Computed values

PBEsol+U+SOC predicts that CsCrS2O8 [P-3] has a maximum spin magnetic moment on a single atom of 2.928 μB and a largest magnitude of the atomic orbital moment μL of 0.040 μB.

LMBJ predicts that Cu2MnHfS4 [I-42m, tetragonal] has a total magnetic moment per atom of 0.00 μB per atom.